Ag1 Cs4 Cu1 P2 (space group C2/m, No. 12) | r2SCAN | mass density: 4.66 g/cm³ | ΔE vs. competing phases: 1 meV/atom | cohesive energy: 2.44 eV atom⁻¹
Cd1 Pb1 Se2 (space group R3̄m, No. 166) | r2SCAN+rVV10 | mass density: 7.73 g/cm³ | ΔE vs. competing phases: 36 meV/atom | cohesive energy: 3.12 eV atom⁻¹
ordered K₀.₅Na₀.₅AlO₂ (space group I4̄, No. 82) | r2SCAN | mass density: 2.80 g/cm³ | cohesive energy: 5.33 eV atom⁻¹
Ge1 Mn1 Ni1 (space group F4̄3m, No. 216) | r2SCAN | mass density: 7.12 g/cm³ | cohesive energy: 4.17 eV atom⁻¹ | DOS at the Fermi level: 0.49 per eV per atom
matlockite PbClF | r2SCAN+rVV10 | mass density: 7.24 g/cm³ | ΔE vs. competing phases: -47 meV/atom | cohesive energy: 3.86 eV atom⁻¹ [measured: density = 7.05 g/cm³ (matlockite)]
O8 Sn1 Ta2 Zn1 (space group P2, No. 3) | r2SCAN | mass density: 8.15 g/cm³ | ΔE vs. competing phases: -2 meV/atom | cohesive energy: 6.18 eV atom⁻¹
Br1 Nb1 S1 (space group R3m, No. 160) | r2SCAN+D4 | mass density: 5.40 g/cm³ | ΔE vs. competing phases: 101 meV/atom
O7 Pt2 Sc2 (space group Fd3̄m, No. 227) | r2SCAN | mass density: 8.20 g/cm³ | ΔE vs. competing phases: -57 meV/atom | cohesive energy: 5.72 eV atom⁻¹
Ir1 Si1 Th1 (space group P6₃/mmc, No. 194) | PBEsol | mass density: 12.40 g/cm³ | DOS at the Fermi level: 0.83 per eV per atom
Li1 Sb2 Sn1 (space group R3̄m, No. 166) | r2SCAN | mass density: 5.73 g/cm³ | ΔE vs. competing phases: 197 meV/atom | cohesive energy: 2.54 eV atom⁻¹ | DOS at the Fermi level: 0.61 per eV per atom
B4 Li5 Tl1 (space group P3̄m1, No. 164) | r2SCAN | mass density: 3.41 g/cm³ | cohesive energy: 3.62 eV atom⁻¹ | DOS at the Fermi level: 0.208 per eV per atom
Ga1 Na1 S1 Se1 (space group Fmmm, No. 69) | r2SCAN+rVV10 | mass density: 3.99 g/cm³ | ΔE vs. competing phases: 23 meV/atom | cohesive energy: 3.53 eV atom⁻¹